DFT results

At the r2SCAN+rVV10 level, neutral Hᵢ in Pb₄SnS₄Se (space group C2/m) (30 atoms/cell) shows a calculated largest energy gap near the Fermi level of 0.280 eV and a calculated E_gap (HOMO-LUMO) of 0.000 eV.

At the HSE level, the (110) Ti₂Ni₂AlBi surface (space group I4̄2d) (10.3 Å thick film) (remark: doubtful: it includes the strain energy of another functional's geometry) shows a surface energy σ of 1.83 J m-2.

According to MACE-MPA-0 (machine-learned potential), the (100) Mn₃Co surface (space group I4/mmm) (3.5 Å thick film) has a surface energy σ of 2.35 J m-2.

According to GGA-PBEsol, the (100) MgTmSn surface (space group I4/mmm) (4.4 Å thick film) has a DOS within ~0.2 eV of EF of 3.447 states/eV per atom, a spin polarisation near the Fermi level of -76.46 % and a largest on-site spin moment of 1.256 μB.

According to PET-MAD-S 1.6 (machine-learned potential), Mo2AsP2 (space group Cm) has a transverse acoustic velocity vT in polycrystalline form of 4.122 km s⁻¹ and a θD from elastic constants of 536.3 K.

According to GGA-PBEsol, the (100) Ag₃Sn surface (space group Imm2) (9.4 Å thick film) (remark: doubtful) has a DOS within ~0.2 eV of EF of 0.458 states/eV per atom.

At the HSE level, Nb2MoGe2 (space group P4/mbm) shows a calculated band gap of 0.00 eV.

At the r2SCAN+D3(BJ)-ATM level, the (001) Ru₆Al₅P surface (space group Immm) (6.3 Å thick film) (remark: doubtful: it includes the strain energy of another functional's geometry) shows a surface energy σ of 2.66 J m-2.

At the LMBJ level, Te_P (site 10 of 10) in SrSi₇P₁₀ (space group P1) (dopant: Te, 2.5%) shows a calculated largest energy gap near the Fermi level of 1.145 eV and a calculated E_gap (HOMO-LUMO) of 0.000 eV.

According to GGA-PBEsol, the (100) uranium oxyselenide surface (space group P4/nmm) (5.7 Å thick film) (remark: doubtful) has a workfunction of 4.10 eV.

According to GGA-PBEsol, Ta₃Nb₅C₆Si₂ (space group P3m1) (remark: doubtful) has a DOS within ~0.4 eV of EF of 0.405 states/eV per atom.

According to HSE, AlBNSb (space group P3m1) has a calculated band gap of 0.00 eV.

According to optB86b-vdW, manganese aluminum (space group Pm3̄m) has a net spin moment of 0.99 Bohr magnetons per atom.

According to r2SCAN+rVV10, Te_I (site 2 of 5) in Y₆NiI₁₀ (space group P1̄) (dopant: Te, 10%) has a total spin magnetic moment of the cell of 1 μB and a largest on-site spin moment of 0.104 μB.

At the r²SCAN level, As_S (5-fold site) in SrYCuS₃ (space group Cmcm) (1/18 substitution) shows a substitution energy of 2.96 eV.

At the MACE-MPA-0 (machine-learned potential) level, the (010) RuSbAs surface (space group P2₁/c) (9.6 Å thick film) shows a surface energy σ of 1.05 J m-2.